Simulation summary

rev-vdW-DF2 run on Ti(OiPr)4 adsorbed on bare Pt(111), associative (non-dissociative) adsorption at 0.60 nm⁻² finished: shortest bond length between an Ti atom of the adsorbate and an Pt atom of the surface = 2.83 Å